Calculated properties

## unsupported 8-cation-layer Hf₀.₅Zr₀.₅O₂ (1̄01) slab cleaved from the monoclinic P21/c phase, layer-by-layer Hf/Zr alternation, 1 O-to-NH substitution(s) per surface in a 35 Å² cell
r2SCAN on r2SCAN+rVV10 geometries results
remark: not checked against measurements
E_surf (mean of both faces, relative to the crystal and free NH3 and H2O at 0 K): 2.0 J/m2
formation energy relative to bulk monoclinic P21/c and gas-phase NH₃ and H₂O at 0 K: 543.3 meV per cation
energy of reaction of the bare film with NH₃ to release H₂O, per O replaced by NH (exothermic if negative): 1.006 eV

## freestanding (100)-oriented tetragonal ZrO₂ (P42/nmc) thin film with a thickness of 8 cation layers, hkl in the 3.6 × 3.6 × 5.2 Å cell setting, 3 H₂O/37 Å² adsorbed on each face
r2SCAN+rVV10 results
remark: this method missed its lab check
E_surf (mean of both faces, relative to the crystal and free H2O at 0 K): -0.1 J/m2

## freestanding (001)-oriented tetragonal HfO₂ (P42/nmc) thin film with a thickness of 6 cation layers, Miller indices refer to a 3.6 × 3.6 × 5.2 Å cell, 1×2 supercell, clean surfaces
LDA on r2SCAN+rVV10 geometries results
remark: not checked against measurements; it may have no barrier to the lower form; only metastable
E_surf (mean of both faces): 1.8 J/m2
total energy relative to the bulk m-phase (P21/c): 577.5 meV per cation
absolute vacuum-level difference between the two surfaces: 0.00 eV